Simulation summary

With HSE06 on r²SCAN geometries, we obtain for an O atom (bonded to 1 In, 1 Ga and 2 Zn; 2.36 Å from the defect) at an O vacancy (charge 0; the missing O was bonded to 2 Ga and 1 Zn; nearest metals Ga at 1.5 Å, Ga at 1.6 Å, Zn at 1.9 Å, Zn at 3.1 Å and Ga at 3.7 Å) in low-density non-crystalline InGaZnO4 (mass density 5.24 g/cm³) (remark: such values missed their lab check; a learned potential made the glass) a C_Q (e²qQ/h) of ¹⁷O of 3.39 MHz.
Calculations on the etch step (*O)3SiF + CF4(g) → (*O)2SiF2 + *OCF3 (CF4 breaking the Si-O back bond) on amorphous SiO2 with a surface OH density of 4.1 nm⁻² (cleavage of the 1.63 Å bond of the Si initially coordinated by F at 1.56 Å and O at 1.61, 1.62 and 1.63 Å, cell area 1.45 nm²) with RPBE//r²SCAN+rVV10 (remark: r2SCAN+rVV10 missed its lab check on barriers; one patch of a glass that a learned potential made; one site of one small amorphous model; the surface is metastable, as it has a lower form) yield a ΔE‡ relative to the adsorbed reactants of 3.27 eV, an E(TS) − E(separated reactants) of 3.32 eV, a reverse activation barrier of 4.42 eV and an effective barrier (largest energy rise from an earlier to a later state along the pathway) of 3.32 eV.